First-principles data

Crystal & System & Method & Remark & Arrhenius activation energy referenced to the adsorbed state at 250 °C [eV] & log10 of the first-order rate constant for reaction of the adsorbed species, in s⁻¹, at 250 °C & log10 of the probability of reaction per gas-surface collision at 250 °C \\
\hline
amorphous Si3N4 with 4.3×10¹⁴ cm⁻² NH2 and 4.3×10¹⁴ cm⁻² NH & reaction [C2H3O2]* + Ru(cymene)(chd) → [C2H3O2]Ru(cymene)* + chd (Ru(cymene)(chd) = (1,3-cyclohexadiene)(p-cymene)ruthenium) at a full inhibitor layer of acetic acid (bound by AcOH + NH2* → C2H3O2* + NH3; 4.3 per nm²), surface cell area 1.16 nm², p = 10 Pa & transition-state theory on rev-vdW-DF2//r2SCAN+rVV10 & not checked against measurements; from a constrained structure, not a true saddle; its edge-sharing tetrahedra may be unusually reactive; one patch of a glass that a learned potential made; the slab has a lower form; the true top may be higher; with estimated vibrations & 3.40 & -18.5 & -30.4 \\